Computed values

| formula | symmetry | case | functional | remark | electron effective mass m* [mₑ] |
|---|---|---|---|---|---|
| In<sub>2</sub>Al<sub>5</sub>P<sub>6</sub>As | R3m | - | DFT-PBEsol | - | 0.34 |
| C<sub>2</sub>H<sub>4</sub>N<sub>2</sub>S<sub>2</sub> | P2<sub>1</sub>/c | P = 3 GPa | r2SCAN+D3(BJ) | doubtful | 1.90 |